Crystal; Symmetry; Theory; Enthalpy of formation [eV per atom]
Cs2Au2Br5Cl; Fmm2; GGA-PBE; -1.01